Computed values

Task: estimate the HSE06+D3 result for S1 Se1 Sn1 (Cmc2$_1$).
Answer: density 5.064 g/cm³ and mean distance to the nearest neighbour 2.613 Å

Q: What does DFT (r2SCAN) give for Co1 Mo4 Rh1 (F$\bar{4}$3m)?
A: The theoretical band gap is 0.00 eV.

Task: estimate the DFT-PBEsol result for Ca1 O2 Zn1 (Pmmn) (under biaxial strain of +2.4% in the (001) plane).
Answer: longest distance from Zn to its first shell of neighbours 2.387 Å and strain normal to the (001) plane -1.447 %

Task: estimate the DFT (r2SCAN) result for Ba1 Ca2 Cd1 (Cmcm).
Answer: elastic Debye temperature 144.5 K

Task: estimate the hybrid DFT (HSE06) result for Cd2 Se1 Te3 Zn2 (Amm2).
Answer: density 5.568 g/cm³, mean distance to the nearest neighbour 2.634 Å, lattice constant a 4.391 Å, lattice constant b 8.828 Å and lattice constant c 12.58 Å

Q: What does DFT (LDA) give for cubic potassium manganese chloride (at p = 1 GPa) (remark: doubtful)?
A: The electron effective mass is 2.84 m_e.

Task: estimate the hybrid DFT (HSE06) result for Ca1 H1 Mn1 P1 (P6$_3$mc) (in the CaCdPH lattice).
Answer: largest spin moment on one atom 4.412 μB

Task: estimate the SevenNet-0 (machine-learned potential) result for Cr2 Ni1 O6 Sn1 (R3).
Answer: elastic constant C44 71.09 GPa, Poisson's ratio (Hill average) 0.328, longitudinal speed of sound in a polycrystal 6.658 km/s, transverse speed of sound in a polycrystal 3.367 km/s and elastic Debye temperature 507.4 K

Task: estimate the TASK result for Al2 C2 Ta1 (C2/m) (Immm configuration).
Answer: density of states within about 0.4 eV of the Fermi level 0.310 states/eV per atom

Task: estimate the hybrid DFT (HSE06) result for Na2Zn2BiAs (P-4m2).
Answer: formation energy -0.25 eV/atom

Q: What does PET-OMat-S (machine-learned potential) give for Nb2RuTi3 (P63/mmc)?
A: The formation energy is -0.19 eV/atom.

Task: estimate the hybrid DFT (HSE06) result for Al1 N1 Ta1 (P4/nmm).
Answer: theoretical band gap 0.00 eV

Task: estimate the DFT (r2SCAN) result for As1 N5 Sc6 (P31m).
Answer: elastic constant C33 126.2 GPa, elastic constant C44 62.50 GPa, Poisson's ratio (Hill average) 0.353, longitudinal speed of sound in a polycrystal 7.006 km/s, transverse speed of sound in a polycrystal 3.335 km/s and elastic Debye temperature 445.0 K

Task: estimate the HLE17 result for F3 H1 Li4 (Pm$\bar{3}$m) (-0.75% uniaxial deformation along [111]) (remark: doubtful: the differences between the cells may be largely numerical noise or rounding).
Answer: hole mass (harmonic mean over directions) 2.911 m_e

Q: What does r2SCAN+D3(BJ) give for Br1 C7 F4 N1 (Pna2$_1$) (at p = 1 GPa)?
A: The electron effective mass is 3.05 m_e.

Task: estimate the DFT (r2SCAN) result for Se3 Sn1 Te1 Zn3 (R3m).
Answer: density 5.143 g/cm³, mean distance to the nearest neighbour 2.537 Å, lattice constant a 4.099 Å, lattice constant c 45.23 Å and mean distance from the Sn site to its 4 nearest neighbours 3.002 Å

Q: What does DFT (r2SCAN) give for Ru7Al (P-6m2)?
A: The density is 11.22 g/cm³, the mean distance to the nearest neighbour is 2.625 Å, the lattice constant a is 2.727 Å, the lattice constant c is 16.87 Å and the mean distance from the Al site to its 12 nearest neighbours is 2.668 Å.

Q: What does SOGGA give for Al1 Re8 Ti3 (P3m1) (under biaxial strain of +3% in the (0001) plane)?
A: The theoretical band gap is 0.00 eV.

Q: What does DFT-PBEsol give for Ge1 Rh2 Si1 Sr2 (P4mm) (-3% biaxial (001) strain at constant perpendicular cell length)?
A: The density of states within about 0.2 eV of the Fermi level is 0.521 states/eV per atom and the mean in-plane stress, positive in tension is -5.894 GPa.

Task: estimate the AM05 result for Cu8 Mo1 (I4/mmm).
Answer: density of states within about 0.2 eV of the Fermi level 0.500 states/eV per atom

Task: estimate the PBEsol+SOC result for delafossite SmCuO$_2$.
Answer: magnetic moment 1.24 μB/atom

Q: What does SevenNet-0 (machine-learned potential) give for V4HfSiN2 (P-6m2) (remark: doubtful: the cell is unstable against strain in DFT)?
A: The shear modulus (Hill average) is 40.73 GPa, the Young's modulus (Hill average) is 113.6 GPa, the elastic constant C11 is 226.8 GPa, the elastic constant C12 is 143.4 GPa, the elastic constant C13 is 157.4 GPa and the elastic constant C33 is 247.1 GPa.

Q: What does MACE-MPA-0 (machine-learned potential) give for Al1 B2 In1 P4 (I$\bar{4}$2m)?
A: The bulk modulus is 79 GPa.

Q: What does MACE-MPA-0+D3(BJ) (machine-learned potential) give for In2 O11 Si4 (P$\bar{1}$)?
A: The volume is 14.9 Å³/atom.